Calculated properties

At the PBEsol on HSE06 geometries level, gallium-site mercury in GaN (spin-1/2 center with charge 0, near-Cs symmetry) shows a spin population summed over all Ga atoms of 0.01 electrons, a spin population summed over all Hg atoms of 0.07 electrons and a spin population summed over all N atoms of 0.92 electrons.
According to HSE06, a nitrogen–lithium defect pair (N<sub>O</sub>–Li<sub>i</sub>) in beta-Ga<sub>2</sub>O<sub>3</sub> (+1 charge state, spin-1/2, at the O site with 3 Ga neighbors at an average distance of 1.87 Å, near-C1 symmetry) has a spin population summed over all Ga atoms of -0.01 electrons, a spin population summed over all Li atoms of 0.00 electrons, a spin population summed over all N atoms of 0.89 electrons and a spin population summed over all O atoms of 0.12 electrons.